Computed values

1. Ni substituting for Al at the metastable form of the coincidence interface of RuAl(110) with O-terminated α-quartz SiO2(0001), one solute atom per 1.26 nm², matched at 10:6 surface cells, rotated by 0°, SiO2 strained by 1.1% and -1%: DFT (r2SCAN) (remark: not checked against measurements; an idealized interface, with no sites tried inside the SiO2; the partner has distorted; the clean interface may be only metastable; the host has moments that may be an artifact; the interface was relaxed in a higher electronic state) minimum segregation energy over all sites, relative to a substitutional site in bulk RuAl (negative if bound) -0.28 eV
2. Cu substituting for Ru at the Σ5 (210)[001] symmetric tilt grain boundary in CsCl-type RuAl, one solute atom per 1.19 nm²: RPBE (remark: not checked against measurements) minimum segregation energy over all sites, relative to a substitutional site in bulk RuAl (negative if bound) 0.00 eV